Simulation summary

* near-interface N vacancy in Al2O3/GaN(0001), 1.5-Å depth in GaN relative to interface 1, (0001) (Ga-polar) GaN face adjoining Al2O3, bonded to 4 Ga atoms: HISS (remark: one site in one model; a metastable level in HSE06; the same calculation in HSE06 missed its lab check) transition level above valence band of GaN (0/-1) 3.24 eV